When K3ClBr2 (P-3m1) (at 1.5 GPa) is calculated with r²SCAN, the ΔV/V_0 is -7.148 %.

When wakefieldite (YVO4) (under an applied pressure of 1.5 GPa) is calculated with r²SCAN, the ΔV/V_0 is -1.043 %.

When rhombohedral PbSnSSe (R3m) (under an applied pressure of 2 GPa) is calculated with r²SCAN, the ΔV/V_0 is -3.934 %.

We ran r²SCAN on rhombohedral NaTaN2 (R-3m) (under an applied pressure of 2.5 GPa) and found that its ΔV/V_0 is -1.732 %.

We ran r²SCAN on trigonal Te (P3_121) (under an applied pressure of 1.5 GPa) and found that its ΔV/V_0 is -7.702 %.

We ran r²SCAN on tetragonal Al5P2AsN2 (I-4m2) (under an applied pressure of 6 GPa) and found that its ΔV/V_0 is -4.540 %.

When wurtzite BeO (P6_3mc) (under an applied pressure of 2 GPa) is calculated with r²SCAN, the ΔV/V_0 is -0.887 %.

When 3R-InSe (under an applied pressure of 4 GPa) is calculated with r2SCAN+D3(BJ), the ΔV/V_0 is -9.888 %.

We ran r²SCAN on rhombohedral Al4Sb3As (R-3m) (under an applied pressure of 4.5 GPa) and found that its ΔV/V_0 is -5.483 %.

We ran r²SCAN on Mg5Zn2O7 (I4/mmm) (at 2.5 GPa) and found that its ΔV/V_0 is -1.363 %.

When hexagonal delafossite ScCuO2 (under an applied pressure of 7.5 GPa) is calculated with r²SCAN, the ΔV/V_0 is -4.689 %.

We ran HSE06+D3 on cubic Ar (Pm-3n) (under an applied pressure of 1.5 GPa) (remark: doubtful: two programs disagree under rVV10) and found that its ΔV/V_0 is -27.02 %.

When tetragonal TaVCu6Zn4 (I4/mmm) (under an applied pressure of 5 GPa) is calculated with r²SCAN, the ΔV/V_0 is -3.079 %.

When tetragonal GaAlN2 (P4/mmm) (under an applied pressure of 3 GPa) is calculated with r²SCAN, the ΔV/V_0 is -1.107 %.

When tetragonal AlBN2 (P-4m2) (under an applied pressure of 7.5 GPa) is calculated with r²SCAN, the ΔV/V_0 is -2.534 %.

We ran r²SCAN on MoN2 (P63/mmc) (at 20 GPa) and found that its ΔV/V_0 is -5.172 %.

We ran r²SCAN on tetragonal IrIn6 (P4/mmm) (under an applied pressure of 2 GPa) and found that its ΔV/V_0 is -3.080 %.

We ran r²SCAN on trigonal GeSiC (P3m1) (under an applied pressure of 9 GPa) and found that its ΔV/V_0 is -5.787 %.

We ran r2SCAN+D3(BJ) on rhombohedral ZrOHI (R-3m) (under an applied pressure of 2 GPa) and found that its ΔV/V_0 is -3.688 %.

We ran GGA-PBEsol on trigonal MgCdSSe (P3m1) (under an applied pressure of 6 GPa) and found that its ΔV/V_0 is -8.621 %.

We ran r²SCAN on tetragonal Sc2Ag3 (I4/mmm) (under an applied pressure of 7.5 GPa) and found that its ΔV/V_0 is -6.617 %.

We ran r²SCAN on tetragonal Al8NP7 (P-4m2) (under an applied pressure of 1.5 GPa) and found that its ΔV/V_0 is -1.464 %.

When B3PAsSb (P3m1) (at 4 GPa) is calculated with r²SCAN, the ΔV/V_0 is -2.808 %.

We ran HSE06+D3 on rhombohedral SiBr3 (R-3) (under an applied pressure of 4 GPa) and found that its ΔV/V_0 is -25.45 %.